Calculated properties

Task: estimate the PBEsol result for Fe replacing Mn in cubic Co8 Mn3 Si5 [Pm3̄m, no. 221] (substitution level 1/6) (remark: doubtful: the average over energy may be far from the value at the Fermi level itself, and can even change the other way).
Answer: N(E) within ~0.4 eV of EF 0.524 states/eV per atom and spin polarisation near the Fermi level -14.94 %

Task: estimate the r2SCAN+rVV10 result for orthorhombic Re1 Se8 Ta3 [Imm2, no. 44].
Answer: N(E) within ~0.4 eV of EF 0.364 states/eV per atom

Task: estimate the HSE12s result for rhombohedral Co1 Rh2 Sc4 Zn1 [R3̄m, no. 166].
Answer: N(E) within ~0.4 eV of EF 0.417 states/eV per atom

Q: What does optB88-vdW give for trigonal Ag4 Cu1 In1 [P3m1, no. 156]?
A: The N(E) within ~0.4 eV of EF is 0.280 states/eV per atom.

Task: estimate the r2SCAN+rVV10 result for Al replacing In in hexagonal In3 Pd2 Sc3 [P6̄2m, no. 189] (substitution level 1/9).
Answer: N(E) within ~0.4 eV of EF 0.544 states/eV per atom

Q: What does HSE06 give for Pt replacing Co (site 3 of 5) in trigonal Co5 Ni1 Pd4 [P3m1, no. 156] (doped with 20% platinum)?
A: The N(E) within ~0.4 eV of EF is 0.400 states/eV per atom, the spin polarisation near the Fermi level is -36.22 %, the net magnetic moment of the simulation cell (spin only) is 10.92 μ_B and the largest atomic spin magnetic moment is 2.363 μ_B.

Q: What does r²SCAN give for trigonal Hf3 Rh1 Sb2 Zr3 [P31m, no. 157]?
A: The N(E) within ~0.4 eV of EF is 0.683 states/eV per atom.

Q: What does r²SCAN give for a neutral Ca antisite on the Sn site in cubic Ca1 Sn1 Zn1 [F4̄3m, no. 216] (24 atoms per supercell)?
A: The N(E) within ~0.4 eV of EF is 0.277 states/eV per atom.

Task: estimate the MS-B86bl result for orthorhombic Ca1 Ga3 Ru2 [Cmcm, no. 63].
Answer: N(E) within ~0.4 eV of EF 0.548 states/eV per atom

Q: What does HSE06 give for Na replacing Ca (next to 4 Ca and 12 Pt) in monoclinic Ca3 In1 Pt8 [Cm, no. 8] (substitution level 1/9)?
A: The N(E) within ~0.4 eV of EF is 0.342 states/eV per atom.

Q: What does r2SCAN+rVV10 give for RhCoNi4Al6 [Pmm2]?
A: The N(E) within ~0.4 eV of EF is 0.399 states/eV per atom, the spin polarisation near the Fermi level is -7.74 % and the largest atomic spin magnetic moment is 1.101 μ_B.

Task: estimate the HSE06 result for Y4Nb2Ir8GaSi5 [Cmm2] (far pair).
Answer: N(E) within ~0.4 eV of EF 0.410 states/eV per atom